At the HSE level, Pb4MgSe3S2 (P1) shows a computed band gap of 1.43 eV.
According to HSE, Ni6TiSi4 (P-6m2, hexagonal) has a density of states within about 0.4 eV of the Fermi level of 0.355 states/eV per atom.
According to HSE, BeZn3S4 (Fmm2, orthorhombic) has a lattice constant c of 10.52 Å, a density of 3.774 g/cm³, a mean distance to the nearest neighbour of 2.205 Å and a mean distance from Zn to its 4 nearest neighbours of 2.342 Å.
According to GGA-PBEsol, gallium selenide (Fm-3m, cubic) (remark: doubtful) has a density of states within about 0.4 eV of the Fermi level of 0.349 states/eV per atom.
At the r²SCAN level, V4N2PAs (P-6m2, hexagonal) shows a lattice constant a of 3.063 Å and a lattice constant c of 11.10 Å.
At the HISS+SOC level, the (010) surface of InBi (Pmmn) (16.9 Å film) shows a density of states within about 0.2 eV of the Fermi level of 0.403 states/eV per atom.
At the GGA-PBEsol level, the Ta2TiO6(001) surface (P42/mnm, tetragonal) (d_slab = 13.3 Å) (remark: doubtful) shows a surface energy of 1.48 J/m2.
At the HSE12s level, a neutral Pd vacancy in Ta2PdSe6 (C2/m, monoclinic) (supercell of 45 atoms) shows a density of states within about 0.4 eV of the Fermi level of 0.197 states/eV per atom.
At the r²SCAN level, the Zr2Sb(100) surface (I4/mmm, tetragonal) (d_slab = 8.2 Å) shows a mean distance to the nearest neighbour of 2.937 Å, a distance between the film's outermost nuclei of 6.721 Å and a shortest distance between two atoms of 2.882 Å.
According to r2SCAN+rVV10, a 2D sheet of thallium oxychloride has a computed widest gap near the Fermi level of 1.445 eV and a computed gap between filled and empty levels of 1.445 eV.
According to r²SCAN, Fr3KCl4 (Cmmm, orthorhombic) (remark: doubtful) has a hole mass (harmonic mean over directions) of 1.427 m_e.
According to GGA-PBEsol, a (110) thin film of Ta8Zn (roughly 14 Å in thickness, outermost Ta sites occupied by Ti) has a net moment of 0.25 μB/atom.
At the PET-OMAD-S (machine-learned potential) level, Ca3PClBr2 (P4/mmm, tetragonal) shows a volume of 27.1 Å³/atom.
At the HSE level, the UWC2(100) surface (Pnma, orthorhombic) (d_slab = 11.2 Å) shows a density of states within about 0.2 eV of the Fermi level of 0.366 states/eV per atom.
According to r²SCAN, an As-for-S substitution (site 2 of 2) in a sheet of Mo2S2SeTe (with 25% arsenic) (remark: doubtful) has a work function of 5.22 eV.
At the r²SCAN level, a neutral La vacancy in LaNi2Si2 (P4/nmm, tetragonal) (supercell of 30 atoms) shows a density of states within about 0.4 eV of the Fermi level of 0.578 states/eV per atom.
At the GGA-PBEsol level, aluminum (I4/mmm, tetragonal) shows a density of states within about 0.4 eV of the Fermi level of 0.392 states/eV per atom.
At the BEEF-vdW level, the CoFe2Se4(010) surface (C2/m, monoclinic) (d_slab = 5.2 Å) shows a net moment of 0.54 μB/atom.
At the HISS level, the zirconium ditelluride(100) surface (C2/m, monoclinic) (d_slab = 9.5 Å) (remark: doubtful: it includes the strain energy of another functional's geometry) shows a surface energy of 0.42 J/m2.
At the SevenNet-0 (machine-learned potential) level, the Nb2NiAs(010) surface (P21/m, monoclinic) (d_slab = 5.4 Å) shows a surface energy of 1.75 J/m2.
According to r²SCAN, the Y3NiGa3Sn2(10-10) surface (P-62m, hexagonal) (d_slab = 18.7 Å) has a mean distance to the nearest neighbour of 2.719 Å, a distance between the film's outermost nuclei of 16.93 Å and a shortest distance between two atoms of 2.555 Å.
According to r²SCAN, Sc6IrSb2 (P-62m, hexagonal) has a volume of 22.4 Å³/atom.
According to HSE06+D3(BJ), BiSbAs2 (R3m, rhombohedral) has a density of states within about 0.4 eV of the Fermi level of 0.179 states/eV per atom.
At the rVV10 level, ordered MoS1.2Se0.8 (Cm, monoclinic) shows a bulk modulus of 53 GPa.
At the r²SCAN level, MgNb2Ir2 (P4/mbm, tetragonal) shows a lattice constant a of 7.651 Å and a lattice constant c of 2.956 Å.
At the r²SCAN level, a neutral La vacancy (next to 1 As, 2 Ge and 3 S) in La4GeAsS2 (P2/m, monoclinic) (supercell of 32 atoms) shows a density of states within about 0.4 eV of the Fermi level of 0.294 states/eV per atom.
At the GGA-PBEsol level, K4NiPdTe4 (C2/m, monoclinic) (remark: doubtful) shows a mean electronic relative permittivity of 8.289 and a long-wavelength refractive index (mean over directions) of 2.879.
At the r2SCAN+D3(BJ)+SOC level, the La2PdAgGe2(11-20) surface (P-6m2, hexagonal) (d_slab = 8.8 Å) (remark: doubtful: it includes the strain energy of another functional's geometry) shows a surface energy of 1.43 J/m2.
According to r²SCAN, a Mg-for-Ge substitution in beta-germanium nitride (P63/m, hexagonal) (site fraction 1/12) has a lattice constant a of 8.093 Å, a lattice constant c of 3.096 Å, a mean distance from the doped site to its 4 nearest neighbours of 1.968 Å and a change in volume per atom of 2.497 %.
At the DFT-LDA level, AlBSb2 (I-42d) (remark: doubtful: it includes the strain energy of another functional's geometry) shows an energy of mixing from AlSb and BSb in the P42/mnm structure of 170.4 meV/atom.
At the HSE level, the Sc3Ru3BP2(10-10) surface (P-62m, hexagonal) (d_slab = 16.9 Å) shows a computed band gap of 0.00 eV.
According to HSE, a neutral Sb antisite on the As site (site 2 of 3) in In5AlAs3Sb3 (P3m1, trigonal) (36-atom cell, chemical potentials of the pure elements) (remark: doubtful: it includes the strain energy of another functional's geometry) has a defect formation energy of 0.25 eV.